1. coincidence interface of C54 TiSi2(001) with bcc Ta(110), matched at 6:15 surface cells, rotated by 10.7°, Ta strained by 1.6% and 0.2%, with a the shortest axis and c the longest: r2SCAN (remark: not checked against measurements; an idealized interface; its electronic or magnetic state is unsure) work of separation for cohesive failure in the TiSi2, leaving its interfacial layer bonded to the other side 2.99 J m-2
2. removal of one oxygen atom from an isolated MoOS2 molecule to leave MoS2: r2SCAN-D4//ωB97X-D3(BJ) (remark: not checked against measurements) bond dissociation energy (BDE) at 0 K 6.03 eV
3. PH3 on Si(111) terminated by one CH3 group per surface Si atom, coverage 0.87 per nm², intact: r2SCAN+rVV10 (remark: not checked against measurements) adsorption energy, negative when adsorption is favourable -0.14 eV
4. [Ga(C3H4N2)(H2O)5]³⁺ + C3H4N2 ⇌ [Ga(C3H4N2)2(H2O)4]³⁺ + H2O in water, ligand, in any protonation state: pyrazole: ωB97M-V/SMD//B3LYP-D4 with no outer waters (remark: this method missed its lab check; the method's mean absolute error on like measurements is 8.1 log units) log K for binding at 25 °C 3.2, standard reaction Gibbs energy at 25 °C -18.4 kJ mol⁻¹
5. V⁺ + OH dissociation channel of gaseous V(OH)⁺: ωB97M-V//ωB97X-D3(BJ) (remark: not checked against measurements) dissociation energy at 0 K 4.19 eV
6. polar orthorhombic HfO2 (space group 29) with a cation-site Si fraction of 3.12%, stress-free, one quasi-random Hf31SiO64 cell, single domain, axis 1 the long one and 3 along the polarization as counted from fluorite: LDA (remark: not checked against measurements) C44 91 GPa, C55 89 GPa, C66 131 GPa
7. amorphous InGaZnO4 of low density (5.53 g/cm³), O atom (bonded to 1 In, 1 Ga and 2 Zn; 3.11 Å from the defect) at interstitial H (charge -1; as a hydroxyl; nearest metals Zn at 2.3 Å, Zn at 2.4 Å, Ga at 3.0 Å, In at 3.0 Å and Zn at 3.0 Å): r2SCAN (remark: not checked against measurements; a learned potential made the glass; metals trap two of the electrons, and in HSE06 such forms are almost never as stable as charge +1; includes a lasting rearrangement of the glass; without the cell's charged background, about 0.2 eV higher per unit of positive charge; with the core hole its sign may differ) initial-state chemical shift of the O 1s binding energy from its mean in the defect-free film -0.19 eV, initial-state O 1s core-level binding energy shift relative to the same atom in the defect-free structure -0.20 eV
8. amorphous In-Ga-Zn oxide (In:Ga:Zn = 2:1:2), In atom (neighbours O at 2.06, 2.17, 2.22 and 2.34 Å; H at 1.93 and 1.94 Å; nearest metal In at 2.88 Å; 1.93 Å from the defect) at an O vacancy holding two H (charge 0; as two H on metals; the missing O was bonded to 2 In and 2 Zn; nearest metals In at 2.2 Å, In at 2.2 Å, Zn at 2.6 Å, Zn at 3.1 Å and In at 3.7 Å): r2SCAN (remark: such values missed their lab check, which had only other elements; a learned potential made the glass; the sign means little, as η is near 1) C_Q (e²qQ/h) of ¹¹⁵In -216 MHz, electric field gradient asymmetry parameter 0.99